Calculated properties

formula & case & functional & remark & result \\
\hline
amorphous In-Ga-Zn oxide (In:Ga:Zn = 1:4:1) & O atom (neighbours Ga at 1.83 Å (which has 4 O), Zn at 1.95 Å (4 O), Ga at 1.96 Å (3 O); 2.96 Å from the defect) at an O vacancy holding one H (charge -1; as H on metal; the missing O was bonded to 1 In and 2 Ga; nearest metals Ga at 1.5 Å, In at 1.6 Å, Ga at 2.3 Å, Ga at 3.3 Å and Zn at 3.6 Å) & HSE06 ΔSCF on r²SCAN geometries & not checked against measurements; a learned potential made the glass; metals trap two of the electrons, and in HSE06 such forms are almost never as stable as charge +1; without the cell's charged background, about 0.2 eV higher per unit of positive charge & O 1s core-level shift (CLS) from the mean O binding energy in the pristine film 0.26 eV \\
isolated system of one neutral cobalt atom and one neutral rhodium atom & lowest-lying state found, rV(r)/(Z_1Z_2) in atomic units & scalar-relativistic r²SCAN & not checked against measurements & V(r)/[Z₁Z₂e²/(4πε₀r)] at a separation of 0.3 Å 0.134; V(r)/[Z₁Z₂e²/(4πε₀r)] at a separation of 0.35 Å 0.105; V(r)/[Z₁Z₂e²/(4πε₀r)] at a separation of 0.4 Å 0.0831; V(r)/[Z₁Z₂e²/(4πε₀r)] at a separation of 0.45 Å 0.0668; V(r)/[Z₁Z₂e²/(4πε₀r)] at a separation of 0.5 Å 0.0545; V(r)/[Z₁Z₂e²/(4πε₀r)] at a separation of 0.6 Å 0.0348 \\
amorphous SiO2 with 4.1×10¹⁴ OH/cm² & reaction [C5H9O2]* + MoO2Cl2 → Cl* + [C5H9O2]MoO2Cl at a full inhibitor layer of pivalic acid (bound by tBuCOOH + OH* → C5H9O2* + H2O; 2.8 per nm²), 1.45 nm² supercell & r²SCAN+rVV10 & one patch of a glass that a learned potential made; the slab has a lower form & Bader atomic charge of the Si atom taking part in the reaction, at the transition state 3.28 e; Bader atomic charge of the O atom taking part in the reaction, at the transition state -1.28 e; Bader atomic charge of the Mo atom taking part in the reaction, at the transition state 2.63 e; Bader atomic charge of the Cl atom taking part in the reaction, at the transition state -0.70 e \\
polar orthorhombic (Pca21) Hf0.5Zr0.5O2 with Ba on 3.12% of the cation sites and compensating vacancies on 1.56% of the O sites & (001) film at -3% biaxial strain, one quasi-random Zr16Hf15BaO63 cell & r2SCAN & not checked against measurements & a-axis lattice constant 5.130 Å; lattice constant b 4.903 Å; lattice constant c 5.210 Å \\